Compound; Symmetry; System; Method; Remark; Result
TaNb4Mo; Cmmm; -1% uniaxial strain along [100]; vdW-DF3-opt2; -; DOS within ~0.2 eV of E_F 1.214 states/eV per atom
PrTeF; P4/nmm; -; SevenNet-l3i5 (machine-learned potential); -; formation energy -2.63 eV atom⁻¹
Na2TeBr4I2; #87; -; hybrid DFT (HSE06); -; calculated smallest valence-to-conduction band gap at the same k-point 2.066 eV
MgZn2Se2Te; #44; -; DFT (r2SCAN); -; V/N 25.9 Å³/atom
ordered BaS0.5Te0.5; #160; -; DFT-PBEsol; -; total-energy difference E − E_R-3m 51.48 meV/atom
Li4BaAs2; #166; -; hybrid DFT (HSE06); -; calculated band-gap energy 1.25 eV
ordered TaSi0.5Ge1.5; #5; -; DFT-PBEsol; -; compression modulus 166 GPa
Ag2NiCu; #123; -; DFT (r2SCAN); -; "density ρ 9.995 g/cm3; average nearest-neighbor distance 2.667 Å; cell length a 2.783 Å; unit cell dimension c 7.248 Å; average nearest-neighbor distance at the 14-coordinate Ag site 2.842 Å"
ThCr2Si2-type SrCo2Si2; -; ε_biax = -1% in the (001) plane; hybrid DFT (HSE06); -; "DOS within ~0.2 eV of E_F 0.197 states/eV per atom; strain energy 2.391 meV/atom; average in-plane stress (σ_xx + σ_yy)/2 (tensile > 0) -2.268 GPa"
GaAlNP; #156; pressure: 1.5 GPa; LAK; -; calculated band-gap energy 0.00 eV
Cd2MgHg2ZnS6; Cm; -; DFT (r2SCAN); -; V/N 24.1 Å³/atom
B4PAs2Sb; #25; -; GFN1-xTB (tight binding); -; compression modulus 149 GPa
Ca3YLu2Rh6; #65; -; BEEF-vdW; doubtful: it includes the strain energy of another functional's geometry; formation energy -0.68 eV atom⁻¹
ordered Cs0.5K0.5CdAs0.25P0.75; #8; -; hybrid DFT (HSE06); -; "cell length a 23.08 Å; lattice constant b 4.455 Å; unit cell dimension c 7.717 Å; density ρ 4.270 g/cm3; average nearest-neighbor distance 2.946 Å; conventional unit-cell parameter β 109.5 °"
KBaBiWO6; F-43m; -; hybrid DFT (HSE06); -; formation energy -2.10 eV atom⁻¹
ScSeF; #12; -; DFT (LDA); -; hole effective mass (harmonic mean over directions) 0.675 m_0